According to DFT-r2SCAN, Fe as an interstitial at the interface of SiO2 on Si(110), graded model (1.59×10¹⁴ per cm²) (remark: energies inside the insulator are largely the cost of charging the slab; an idealized interface; this method failed its lab check) has an E$_{rel}$ of an interstitial in bulk Si vs. the main interface site of -0.02 eV, a relative energy of the interface interstitial (main interface site as zero) of 0.00 eV, a substitutional impurity energy on the oxygen site in the bulk region of SiO$_2$, referenced to the principal interface site of 2.18 eV and a relative energy of an interstitial in the bulk of SiO$_2$ (main interface site as zero) of 2.95 eV.
At the DFT-HSE06 level, substitutional Ni on the Ti site at the C49-TiSi$_2$(021)/Si(110) interface (at a coverage of 1.19 × 10¹⁴ atoms cm⁻²) (remark: another sort of site lies lower; a nearly equal site gives another shift; the contact is strongly strained; an idealized interface; the same calculation in r2SCAN failed its lab check) shows a relative energy of the interface interstitial (main interface site as zero) of -0.53 eV, a relative energy of the substitutional impurity on the Ti site in the third atomic layer of C49-TiSi$_2$, referenced to the main interface site of 0.00 eV and a relative energy of a dopant substituting for Ti in bulk C49-TiSi$_2$ (main interface site = 0) of 1.19 eV.
At the DFT-HSE06 level, Te substituting for Si at the TiSi(001)/Si(111) interface (at a coverage of 1.95 × 10¹⁴ atoms cm⁻²) (remark: the contact is strongly strained; this method puts another site lower; a lone dopant may differ; an idealized interface; the same calculation in r2SCAN failed its lab check) shows a relative energy when substituting for Si in the bulk-like region of Si (main interface site = 0) of 1.24 eV, an E(Si site, 3rd atomic layer of Si) − E(main interface site) of 1.00 eV, a substitutional impurity energy in the first atomic plane of silicon, referenced to the principal interfacial site of -0.14 eV, an energy on the Si site in the first atomic layer of TiSi relative to the main interface site of 0.00 eV and a substitutional impurity energy on the silicon site in the bulk region of TiSi, referenced to the principal interface site of 1.11 eV.
According to DFT-r2SCAN, Pb in place of Ge or Si at the interface of Si0.75Ge0.25 on Si(001) (1.69×10¹⁴ per cm²) (remark: the alloy is an ordered stand-in) has a substitutional impurity energy on the germanium site in the second atomic plane of Si$_{0.75}$Ge$_{0.25}$, referenced to the principal interface site of 0.01 eV and a substitutional impurity energy on the silicon site in the bulk region of Si$_{0.75}$Ge$_{0.25}$, referenced to the principal interface site of 0.01 eV.
According to DFT-HSE06, As substituting for Si at the NiSi(100)/Si(111) interface (at a coverage of 1.3 × 10¹⁴ atoms cm⁻²) (remark: a nearly equal site gives another shift; the contact is strongly strained; an idealized interface; the same calculation in r2SCAN failed its lab check) has a relative energy when substituting for Si in the bulk-like region of Si (main interface site = 0) of 0.64 eV, an E(Si site, 3rd atomic layer of Si) − E(main interface site) of 0.13 eV, a substitutional impurity energy in the first atomic plane of silicon, referenced to the principal interfacial site of -0.01 eV and a substitutional impurity energy on the silicon site in the bulk region of NiSi, referenced to the principal interface site of 0.63 eV.
At the DFT-r2SCAN level, O_As at the interface of Al(001) with As-terminated GaAs(001) (at a coverage of 1.56 × 10¹⁴ atoms cm⁻²) (remark: a nearly equal site gives another shift; an idealized interface; this method failed its lab check on Si and Ge) shows a substitutional impurity energy on the arsenic site in the bulk region of GaAs, referenced to the principal interface site of 1.26 eV, a dopant energy when replacing arsenic in the seventh atomic layer on the GaAs side, referenced to the principal interface site of 1.21 eV, an energy relative to the main interface site (As site, third atomic layer of GaAs) of 0.91 eV and an energy on the As site in the first atomic layer of GaAs relative to the main interface site of 0.00 eV.
According to DFT-HSE06, B in place of Si at the interface of C49-TiSi2(021) on Si(110) (1.19×10¹⁴ per cm²) (remark: the contact is strongly strained; an idealized interface; the same calculation in r2SCAN failed its lab check) has a relative energy when substituting for Si in the bulk-like region of Si (main interface site = 0) of 1.05 eV, an E(Si site, 3rd atomic layer of Si) − E(main interface site) of 0.42 eV, an energy change on moving the impurity from the main interface site to a substitutional site in the second atomic layer of Si of 0.00 eV, a substitutional impurity energy in the first atomic plane of silicon, referenced to the principal interfacial site of 0.15 eV and a relative energy of a dopant substituting for Si in bulk C49-TiSi$_2$ (main interface site = 0) of 0.44 eV.
According to DFT-r2SCAN, Te in place of Ge or Si at the interface of Ge on Si(111) (1.95×10¹⁴ per cm²) has a relative energy when substituting for Ge in the bulk-like region of Ge (main interface site = 0) of 0.25 eV.
According to DFT-r2SCAN, S substituting for Ge at the Al(001)/Ge(001) interface (at a coverage of 1.55 × 10¹⁴ atoms cm⁻²) (remark: another sort of site lies lower; an idealized interface; this method failed its lab check) has a relative energy when substituting for Ge in the bulk-like region of Ge (main interface site = 0) of 1.60 eV, an energy for Ge-site substitution in the sixth atomic plane of Ge with respect to the main interfacial site of 1.47 eV, an E(Ge site, 3rd atomic layer of Ge) − E(main interface site) of 0.89 eV, an energy change on moving the impurity from the main interface site to a substitutional site in the second atomic layer of Ge of 0.00 eV, a substitutional impurity energy in the first atomic plane of germanium, referenced to the principal interfacial site of 0.07 eV and a substitutional impurity energy in the first atomic plane of aluminum, referenced to the principal interfacial site of -0.35 eV.
According to DFT-r2SCAN, Sc_Al, Sc_Ga or Sc_In at the In$_{0.5}$Al$_{0.5}$P/In$_{0.5}$Ga$_{0.5}$P(001) interface (at a coverage of 1.55 × 10¹⁴ atoms cm⁻²) has a substitutional impurity energy on the gallium site in the bulk region of In$_{0.5}$Ga$_{0.5}$P, referenced to the principal interface site of 0.01 eV, an energy on the Ga site in the eighth atomic layer of In$_{0.5}$Ga$_{0.5}$P relative to the main interface site of 0.02 eV, an energy on the Ga site in the fourth atomic layer of In$_{0.5}$Ga$_{0.5}$P relative to the main interface site of 0.02 eV, a substitutional impurity energy on the gallium site in the second atomic plane of In$_{0.5}$Ga$_{0.5}$P, referenced to the principal interface site of 0.00 eV, an energy on the In site in the first atomic layer of In$_{0.5}$Al$_{0.5}$P relative to the main interface site of 0.14 eV and an energy on the Al site in the first atomic layer of In$_{0.5}$Al$_{0.5}$P relative to the main interface site of 0.04 eV.
According to DFT-HSE06, N substituting for Si at the sevenfold-coordinated CoSi$_2$(001)/Si(001) interface (at a coverage of 1.69 × 10¹⁴ atoms cm⁻²) (remark: another sort of site lies lower; the contact is strongly strained; a lone dopant may differ; an idealized interface; the same calculation in r2SCAN failed its lab check) has an E(Si site, 3rd atomic layer of Si) − E(main interface site) of 0.00 eV, a substitutional impurity energy in the first atomic plane of silicon, referenced to the principal interfacial site of -0.01 eV, a ΔE(X_Co, interface) vs. main interface site of -1.97 eV and a substitutional impurity energy on the silicon site in the bulk region of CoSi$_2$, referenced to the principal interface site of 2.93 eV.
According to DFT-r2SCAN, Pt$_2$Si(001) contact to Si(001) with gallium substituted for silicon at the interface (at a coverage of 1.69 × 10¹⁴ atoms cm⁻²) (remark: another sort of site lies lower; the contact is strongly strained; an idealized interface; this method failed its lab check) has a substitutional impurity energy on the platinum site in the bulk region of Pt$_2$Si, referenced to the principal interface site of 0.45 eV and a substitutional impurity energy on the silicon site in the bulk region of Pt$_2$Si, referenced to the principal interface site of 0.56 eV.
At the DFT-r2SCAN level, interfacial Sn occupying the Si site in the C54-TiSi$_2$(111)/Si(001) contact (at a coverage of 1.12 × 10¹⁴ atoms cm⁻²) (remark: an idealized interface; this method failed its lab check) shows a relative energy when substituting for Si in the bulk-like region of Si (main interface site = 0) of 0.46 eV, a substitutional impurity energy in the seventh atomic plane of silicon, referenced to the principal interface site of 0.44 eV, an E(Si site, 3rd atomic layer of Si) − E(main interface site) of 0.24 eV, an energy change on moving the impurity from the main interface site to a substitutional site in the second atomic layer of Si of 0.00 eV, a substitutional impurity energy in the first atomic plane of silicon, referenced to the principal interfacial site of 0.19 eV and an energy difference between X_Si in bulk TiSi$_2$ (C54) and the impurity at the main interface site (bulk minus interface) of 1.25 eV.
According to DFT-HSE06, Co impurity at the Pt site of the PtSi(001)/Si(001) heterointerface (at a coverage of 0.84 × 10¹⁴ atoms cm⁻²) (remark: an idealized interface; the same calculation in r2SCAN failed its lab check) has an energy on the Pt site in the fourth atomic layer of PtSi relative to the main interface site of 0.00 eV and a substitutional impurity energy on the platinum site in the bulk region of PtSi, referenced to the principal interface site of -0.38 eV.
According to DFT-r2SCAN, NiGe(001) contact to Ge(001) with silicon substituted for germanium at the interface (at a coverage of 1.03 × 10¹⁴ atoms cm⁻²) (remark: the contact is strongly strained; an idealized interface; this method failed its lab check) has a relative energy when substituting for Ge in the bulk-like region of Ge (main interface site = 0) of 0.41 eV, a substitutional impurity energy in the seventh atomic plane of germanium, referenced to the principal interface site of 0.43 eV, an E(Ge site, 3rd atomic layer of Ge) − E(main interface site) of 0.38 eV, a substitutional impurity energy in the first atomic plane of germanium, referenced to the principal interfacial site of 0.37 eV, a substitutional impurity energy on the germanium site in the sixth atomic plane of NiGe, referenced to the principal interface site of 0.00 eV and a substitutional impurity energy on the germanium site in the bulk region of NiGe, referenced to the principal interface site of 0.08 eV.
At the DFT-r2SCAN level, Cd replacing Ga or In at the interface of In$_{0.25}$Ga$_{0.75}$N grown on GaN(0001) (at a coverage of 2.85 × 10¹⁴ atoms cm⁻²) (remark: a nearly equal site gives another shift) shows a substitutional impurity energy on the gallium site in the bulk region of GaN, referenced to the principal interface site of 0.22 eV, an impurity energy on the gallium sublattice in the fifth atomic plane of GaN, referenced to the principal interfacial site of 0.21 eV, an energy relative to the main interface site (Ga site, third atomic layer of GaN) of 0.17 eV, an energy on the Ga site in the first atomic layer of GaN relative to the main interface site of 0.02 eV, a substitutional impurity energy on the gallium site in the second atomic plane of In$_{0.25}$Ga$_{0.75}$N, referenced to the principal interface site of 0.19 eV and a substitutional impurity energy on the indium site in the second atomic plane of In$_{0.25}$Ga$_{0.75}$N, referenced to the principal interface site of 0.00 eV.
At the DFT-r2SCAN level, Y in place of Ti at the interface of Ti(0001) on 4H-SiC(0001) (3.05×10¹⁴ per cm²) (remark: the contact is strongly strained; an idealized interface; this method failed its lab check on Si and Ge) shows a substitutional impurity energy in the first atomic plane of titanium, referenced to the principal interfacial site of 0.01 eV, an energy change on moving the impurity from the main interface site to a substitutional site in the second atomic layer of Ti of 0.00 eV and a relative energy when substituting for Ti in the bulk-like region of Ti (main interface site = 0) of -0.13 eV.
At the DFT-r2SCAN level, Sn substituting for Ge or Si at the Si$_{0.5}$Ge$_{0.5}$/Si(001) heterointerface (at a coverage of 1.69 × 10¹⁴ atoms cm⁻²) (remark: the alloy is an ordered stand-in) shows a relative energy when substituting for Si in the bulk-like region of Si (main interface site = 0) of 0.04 eV, an energy for Si-site substitution in the sixth atomic plane of Si with respect to the main interfacial site of 0.04 eV, an E(Si site, 3rd atomic layer of Si) − E(main interface site) of 0.02 eV, a substitutional impurity energy in the first atomic plane of silicon, referenced to the principal interfacial site of 0.00 eV, a substitutional impurity energy on the silicon site in the second atomic plane of Si$_{0.5}$Ge$_{0.5}$, referenced to the principal interface site of 0.02 eV and a substitutional impurity energy on the germanium site in the second atomic plane of Si$_{0.5}$Ge$_{0.5}$, referenced to the principal interface site of 0.00 eV.
According to DFT-r2SCAN, Ga in place of Si at the interface of NiSi(101) on Si(111) (1.95×10¹⁴ per cm²) (remark: an idealized interface; this method failed its lab check) has a relative energy when substituting for Si in the bulk-like region of Si (main interface site = 0) of 0.98 eV, an energy for Si-site substitution in the sixth atomic plane of Si with respect to the main interfacial site of 0.94 eV, an E(Si site, 3rd atomic layer of Si) − E(main interface site) of 0.76 eV, a substitutional impurity energy in the first atomic plane of silicon, referenced to the principal interfacial site of 0.60 eV, an energy on the Si site in the first atomic layer of NiSi relative to the main interface site of 0.00 eV and a substitutional impurity energy on the silicon site in the second atomic plane of NiSi, referenced to the principal interface site of 0.20 eV.
At the DFT-HSE06 level, Se_As at the interface of Al(001) with As-terminated GaAs(001) (at a coverage of 1.56 × 10¹⁴ atoms cm⁻²) (remark: an idealized interface; the same calculation in r2SCAN failed its lab check on Si and Ge) shows a substitutional impurity energy on the arsenic site in the bulk region of GaAs, referenced to the principal interface site of 1.01 eV, an energy relative to the main interface site (As site, third atomic layer of GaAs) of 0.32 eV and an energy on the As site in the first atomic layer of GaAs relative to the main interface site of 0.00 eV.
According to DFT-r2SCAN, Al occupying the Si site at the junction of C49 TiSi$_2$(010) with Si(001) (at a coverage of 1.69 × 10¹⁴ atoms cm⁻²) (remark: a nearly equal site gives another shift; the contact is strongly strained; an idealized interface; this method failed its lab check) has a relative energy when substituting for Si in the bulk-like region of Si (main interface site = 0) of 1.13 eV, an energy for Si-site substitution in the sixth atomic plane of Si with respect to the main interfacial site of 1.05 eV, an E(Si site, 3rd atomic layer of Si) − E(main interface site) of 0.66 eV, a substitutional impurity energy in the first atomic plane of silicon, referenced to the principal interfacial site of 0.00 eV, a relative energy of the impurity substituting for Si in the first C49-TiSi$_2$ atomic layer, referenced to the main interface site of 0.09 eV and a relative energy of the substitutional impurity on the Si site in the third atomic layer of C49-TiSi$_2$, referenced to the main interface site of 0.17 eV.
According to DFT-HSE06, the Si$_{0.5}$Ge$_{0.5}$/Ge(001) heterojunction with an interfacial Ge or Si atom replaced by Pb (at a coverage of 1.55 × 10¹⁴ atoms cm⁻²) (remark: the alloy is an ordered stand-in) has a relative energy when substituting for Ge in the bulk-like region of Ge (main interface site = 0) of 0.02 eV, an E(Ge site, 3rd atomic layer of Ge) − E(main interface site) of 0.01 eV, an energy change on moving the impurity from the main interface site to a substitutional site in the second atomic layer of Ge of 0.00 eV and a substitutional impurity energy on the silicon site in the bulk region of Si$_{0.5}$Ge$_{0.5}$, referenced to the principal interface site of 0.04 eV.
At the DFT-r2SCAN level, Te substituting for Sb at the InAs/GaSb(001) heterointerface (at a coverage of 1.33 × 10¹⁴ atoms cm⁻²) shows a substitutional impurity energy on the antimony site in the bulk region of GaSb, referenced to the principal interface site of 0.18 eV, a dopant energy when replacing antimony in the seventh atomic layer on the GaSb side, referenced to the principal interface site of 0.17 eV, an energy relative to the main interface site (Sb site, third atomic layer of GaSb) of 0.14 eV and an energy on the Sb site in the first atomic layer of GaSb relative to the main interface site of 0.00 eV.
At the DFT-HSE06 level, Sb in place of Si at the interface of Y3Si5(0001) on Si(111) (1.3×10¹⁴ per cm²) (remark: a lone dopant may differ; an idealized interface; the same calculation in r2SCAN failed its lab check) shows a relative energy when substituting for Si in the bulk-like region of Si (main interface site = 0) of 0.79 eV, an E(Si site, 3rd atomic layer of Si) − E(main interface site) of 0.72 eV, a substitutional impurity energy in the first atomic plane of silicon, referenced to the principal interfacial site of 0.00 eV, a substitutional impurity energy on the silicon site in the second atomic plane of Y$_3$Si$_5$, referenced to the principal interface site of 0.08 eV and a substitutional impurity energy on the silicon site in the bulk region of Y$_3$Si$_5$, referenced to the principal interface site of -0.57 eV.
According to DFT-r2SCAN, Sn-for-In substitution at the TiN/InP interface, TiN(001) ∥ InP(001) (at a coverage of 1.43 × 10¹⁴ atoms cm⁻²) (remark: an idealized interface; this method failed its lab check on Si and Ge) has a substitutional impurity energy on the indium site in the bulk region of InP, referenced to the principal interface site of 0.55 eV, a substitutional impurity energy on the indium site in the sixth atomic plane of InP, referenced to the principal interface site of 0.43 eV, an energy on the In site in the fourth atomic layer of InP relative to the main interface site of 0.24 eV and a substitutional impurity energy on the indium site in the second atomic plane of InP, referenced to the principal interface site of 0.00 eV.
At the DFT-r2SCAN level, TiN(001) contact to Si(001) with carbon substituted for silicon at the interface (at a coverage of 1.35 × 10¹⁴ atoms cm⁻²) (remark: an idealized interface; this method failed its lab check) shows a relative energy when substituting for Si in the bulk-like region of Si (main interface site = 0) of 0.90 eV, a substitutional impurity energy in the seventh atomic plane of silicon, referenced to the principal interface site of 0.86 eV, an E(Si site, 3rd atomic layer of Si) − E(main interface site) of 0.42 eV, an energy change on moving the impurity from the main interface site to a substitutional site in the second atomic layer of Si of 0.22 eV and a substitutional impurity energy in the first atomic plane of silicon, referenced to the principal interfacial site of 0.00 eV.
According to DFT-r2SCAN, Cl as an interstitial at the interface of Al0.5Ga0.5As on GaAs(001) (1.56×10¹⁴ per cm²) has a relative energy of an interstitial in the bulk of GaAs (main interface site as zero) of 0.25 eV, a relative energy of the interface interstitial (main interface site as zero) of 0.00 eV and a relative energy of an interstitial in the bulk of Al$_{0.5}$Ga$_{0.5}$As (main interface site as zero) of 0.03 eV.
According to DFT-HSE06, F as an interstitial at the interface of In0.25Ga0.75N on GaN(0001) (2.85×10¹⁴ per cm²) has a relative energy of an interstitial in the bulk of GaN (main interface site as zero) of 0.62 eV, a relative energy of the interface interstitial (main interface site as zero) of 0.00 eV and a relative energy of an interstitial in the bulk of In$_{0.25}$Ga$_{0.75}$N (main interface site as zero) of -0.03 eV.
According to DFT-HSE06, oxygen on an interstitial interface site of an Er$_3$Si$_5$(11-21) film on Si(001) (at a coverage of 1.69 × 10¹⁴ atoms cm⁻²) (remark: an idealized interface; the same calculation in r2SCAN failed its lab check) has an E$_{rel}$ of an interstitial in bulk Si vs. the main interface site of 1.81 eV, a relative energy of the interface interstitial (main interface site as zero) of 0.00 eV and a relative energy of an interstitial in the bulk of Er$_3$Si$_5$ (main interface site as zero) of 0.97 eV.
According to DFT-HSE06, NiSi$_2$(110) contact to Si(110) with bismuth substituted for silicon at the interface (at a coverage of 1.59 × 10¹⁴ atoms cm⁻²) (remark: an idealized interface; the same calculation in r2SCAN failed its lab check) has a relative energy when substituting for Si in the bulk-like region of Si (main interface site = 0) of 0.68 eV, an E(Si site, 3rd atomic layer of Si) − E(main interface site) of 0.40 eV, an energy change on moving the impurity from the main interface site to a substitutional site in the second atomic layer of Si of 0.06 eV, a substitutional impurity energy in the first atomic plane of silicon, referenced to the principal interfacial site of 0.00 eV and a substitutional impurity energy on the silicon site in the bulk region of NiSi$_2$, referenced to the principal interface site of 1.51 eV.
According to DFT-r2SCAN, Be_Ga substitutional defect at the HfN(111)/GaN(0001) heterointerface (at a coverage of 2.85 × 10¹⁴ atoms cm⁻²) (remark: another sort of site lies lower; a lone dopant may differ; an idealized interface; this method failed its lab check on Si and Ge) has a substitutional impurity energy on the gallium site in the bulk region of GaN, referenced to the principal interface site of 1.25 eV, an impurity energy on the gallium sublattice in the fifth atomic plane of GaN, referenced to the principal interfacial site of 0.81 eV, an energy relative to the main interface site (Ga site, third atomic layer of GaN) of 0.41 eV, an energy on the Ga site in the first atomic layer of GaN relative to the main interface site of 0.00 eV and a substitutional impurity energy on the hafnium site in the second atomic plane of HfN, referenced to the principal interface site of -0.34 eV.
At the DFT-r2SCAN level, arsenic substitutional impurity on the silicon site at the interface between SiO$_2$ and 4H-SiC(0001) (at a coverage of 1.74 × 10¹⁴ atoms cm⁻²) (remark: energies inside the oxide are probably several eV too high; an idealized interface; this method failed its lab check) shows an E(X_Si, interior of 4H-SiC) − E(X, main interface site) of -0.02 eV, an E(Si site, 5th atomic layer of 4H-SiC) − E(main interface site) of -0.03 eV, an E(Si site, 3rd atomic layer of 4H-SiC) − E(main interface site) of 0.00 eV, a relative energy of the substitutional impurity on the Si site in the 1st atomic layer of 4H-SiC (main interface site = 0) of 0.13 eV and a substitutional impurity energy on the silicon site in the bulk region of SiO$_2$, referenced to the principal interface site of 3.15 eV.